Simulation summary

Crystal & Space group & Method & Result \\
\hline
tetragonal Ti5MnRh4 & P4/mmm & r2SCAN meta-GGA & average partial charge on titanium by Bader partitioning 1.38 e; average partial charge on manganese by Bader partitioning -1.17 e; average partial charge on rhodium by Bader partitioning -1.44 e \\
cubic Ca2Fe2O7 & Fd-3m & r2SCAN+U & d ln M/d ln V 1.03; B 143 GPa \\
monoclinic Na2ZnSn3 & Cm & r2SCAN meta-GGA & formation energy -0.2 eV atom⁻¹ \\
cubic VW & Pm-3m & r2SCAN meta-GGA & occupation n_3d per V atom 3.9; barycentre of the filled part of the V 3d band referenced to the Fermi energy -1.59 eV; occupation n_5d per W atom 5.0; barycentre of the filled part of the W 5d band referenced to the Fermi energy -2.16 eV \\